First-principles data

SnGe2C4Si (space group I-4) was studied in PBEsol, where its theoretical bandgap equals 1.50 eV.

Within PBEsol+D3(BJ), AlSb (space group P63/mmc) is found to have a theoretical bandgap of 0.00 eV. In the lab, AlSb (zincblende, F-43m) shows a band gap of 1.6 eV (0 K).

the Mg-Ir-Ga compound MgIr₂Ga₂ (space group P4/mbm) (at 6 GPa) was studied in WC, where its theoretical bandgap equals 0.00 eV.

manganese titanium sulfide (Mn₂TiS₄) (space group Cm) (-1.6% biaxial strain in the (001) plane) was studied in PBEsol, where its theoretical bandgap equals 0.00 eV.

Within r2SCAN, barium iron rhodium oxide (BaFeRhO₆) (space group P312) is found to have a theoretical bandgap of 0.26 eV.

Within HSE12s, Sr2CaGa2As4 (space group C2/m) (-3.6% biaxial strain in the (001) plane) is found to have a theoretical bandgap of 0.43 eV.

Within LDA, cubic spinel Ge₂SiN₄ is found to have a theoretical bandgap of 1.77 eV.

LuHO₂ (space group P2₁/m) was studied in OFR2, where its theoretical bandgap equals 3.85 eV.

strontium titanium oxide (SrTiO₃) (space group P4mm) (on the lattice of BaTiO3) was studied in GW (G0W0@PBEsol), where its theoretical bandgap equals 3.57 eV. Experiment gives unstrained SrTiO3 (cubic perovskite, Pm-3m) a band gap of 3.3 eV (indirect, approximate).

Within sX-LDA, the La-Li-Al compound LaLi₃Al₂ (space group P6/mmm) (+1% uniaxial strain along [11-20]) is found to have a theoretical bandgap of 0.00 eV.

CoAgBi6 (space group R-3) was studied in PBEsol, where its theoretical bandgap equals 0.00 eV.

La2ZnPtO6 (space group C2/m) was studied in evGW0@PBEsol, where its theoretical bandgap equals 3.40 eV.

Within HSE06, Sr2TiPbO6 (space group R-3) is found to have a theoretical bandgap of 3.26 eV.

the Ni-Ag-Ir compound NiAgIr₆ (space group P4/mmm) was studied in r2SCAN+SOC, where its theoretical bandgap equals 0.00 eV.

lithium scandium oxide (LiScO₂) (space group R-3m) was studied in CAM-B3LYP, where its theoretical bandgap equals 8.52 eV.

the Mg-Zr-Au compound Mg₂ZrAu (space group I4/mmm) (on the lattice of Mg2ZrCu) was studied in HSE06, where its theoretical bandgap equals 0.00 eV.